Simulation summary

Q: What does SevenNet-0 (machine-learned potential) give for a neutral Nb vacancy defect (v_{Nb}) (site 2 of 2) in ordered Ta0.4Nb0.6N (P-6m2) (vs. pure elements, 40 atoms/cell)?
A: The E_f is 1.69 eV.

Task: estimate the DFT (PBEsol) result for neutral interstitial P (P_{i}) in KMgP (P4/nmm) (vs. pure elements, 24 atoms/cell).
Answer: E_f 1.83 eV

Task: estimate the DFT-LDA result for a neutral S vacancy defect (v_{S}) in ordered TiS0.5Se1.5 (P3m1) (vs. pure elements, 24 atoms/cell).
Answer: E_f 3.39 eV

Q: What does DFT-LDA give for a neutral C-on-Ge antisite (C_{Ge}) in Si5C3Ge2 (C2) (vs. pure elements, 30 atoms/cell) (remark: doubtful: it includes the strain energy of another functional's geometry)?
A: The E_f is 0.60 eV.

Q: What does r2SCAN+D3(BJ) give for a neutral Th vacancy (next to 4 Ga and 8 Si) in ThGaSi (I-4m2) (30-atom cell, from the pure elements) (remark: doubtful: it includes the strain energy of another functional's geometry)?
A: The E_f is 3.66 eV.

Task: estimate the DFT (PBEsol) result for a neutral O vacancy (site 2 of 4) in HfZrO4 (Pc) (24-atom cell, from the pure elements) (remark: doubtful: it includes the strain energy of another functional's geometry).
Answer: E_f 6.39 eV

Q: What does DFT (PBEsol) give for a neutral Co vacancy defect (v_{Co}) in Fe6CoPt (P4/mmm) (vs. pure elements, 32 atoms/cell)?
A: The E_f is 1.88 eV.

Task: estimate the DFT (PBE) result for a neutral N vacancy defect (v_{N}) (next to 6 Al) in ordered Al0.75In0.25N (Pm-3m) (vs. pure elements, 32 atoms/cell).
Answer: E_f 5.36 eV

Task: estimate the DFT (PBE) result for a neutral O vacancy defect (v_{O}) (site 2 of 3) in LiAl5O8 (Pmna) (vs. pure elements, 28 atoms/cell) (remark: doubtful: it includes the strain energy of another functional's geometry).
Answer: E_f 6.54 eV

Task: estimate the SevenNet-l3i5 (machine-learned potential) result for a neutral O vacancy defect (v_{O}) in ordered Mg0.5Zn0.5O (P-4m2) (vs. pure elements, 32 atoms/cell).
Answer: E_f 5.05 eV

Task: estimate the rev-vdW-DF2 result for a neutral Ta vacancy defect (v_{Ta}) in ordered Ta0.5Nb0.5P (Imm2) (vs. pure elements, 36 atoms/cell) (remark: doubtful: it includes the strain energy of another functional's geometry).
Answer: E_f 4.30 eV

Task: estimate the MACE-MPA-0 (machine-learned potential) result for a neutral As vacancy defect (v_{As}) (site 1 of 2) in Al4As2PSb (Pm) (vs. pure elements, 32 atoms/cell).
Answer: E_f 3.13 eV

Task: estimate the DFT (PBE) result for a neutral Se vacancy (site 5 of 7) in Nb4Se7Te (P3m1) (36-atom cell, from the pure elements) (remark: doubtful: it includes the strain energy of another functional's geometry).
Answer: E_f 2.26 eV

Q: What does DFT (PBE) give for a neutral Mn-on-Sn antisite in ilmenite-type MnSnO3 (R-3) (40-atom cell, from the pure elements)?
A: The E_f is -0.27 eV.

Task: estimate the r2SCAN meta-GGA result for a neutral Cu-on-Te antisite (Cu_{Te}) in CuTe2 (Pa-3) (24-atom host supercell, Te-rich regime) (remark: doubtful: it includes the strain energy of another functional's geometry).
Answer: E_f 0.91 eV

Task: estimate the PET-OMat-S (machine-learned potential) result for a neutral Te vacancy defect (v_{Te}) (site 1 of 5) in Ga7Te10 (R32) (34-atom host supercell, Te-rich regime).
Answer: E_f 1.67 eV